Compound & Symmetry & Case & Functional & Remark & Surface energy per unit area [J m-2] \\
\hline
MgRuGa intermetallic & Amm2 & (100) facet, 14.7 Å film & DFT-LDA & doubtful: it includes the strain energy of another functional's geometry & 1.50 \\